orthorhombic ordered HfSe0.5S0.5 (Imma) by GGA-PBEsol => volume 18.0 Å³/atom
Ga2AlPAs2 (P3m1), at 8 GPa by PBEsol on HSE06 bands + SOC => electron mobility at 300 K (mean over directions) 376.7 cm²/(V s), electron mobility at 300 K (in the basal plane) 390.3 cm²/(V s), electron mobility at 300 K (along c) 349.5 cm²/(V s), hole mobility at 300 K (mean over directions) 640.1 cm²/(V s), hole mobility at 300 K (in the basal plane) 869.9 cm²/(V s), hole mobility at 300 K (along c) 180.7 cm²/(V s)
monoclinic Ag2ZnSiSSe3 (Cm), -1.6% (100) biaxial strain by GGA-PBEsol (remark: without LO-TO splitting) => top optical phonon 469 cm-1
hexagonal niobium telluride (Nb3Te4) (P63/m) by HSE => calculated band gap 0.00 eV; vs experimental value: band gap = 0 eV (Nb3Te4 type, a metal, no gap)